| compound | system | functional | length of the Ta–N bond to the leaving group [Å] | imaginary-mode frequency νi (magnitude) [cm-1] |
|---|---|---|---|---|
| fourth transition state in the aqueous cleavage of the Ta-N bond of TaO(OH)2-NHTaO(OH)2 (a cluster model of the oxidised surface of a nitride of Ta) by HO2⁻ (keeping its O-O bond) | 3 further explicit waters, etchant at 1 mol/L, a path on which the metal first binds the new group; at this point: Ta-N breaks | B3LYP-D4/C-PCM | 3.202 | 66 |